Calculated properties

At the r2SCAN meta-GGA level, antiperovskite Ni3InN (110) (half a layer of Ni termination above NiInN) shows a vacuum work function of 4.71 eV.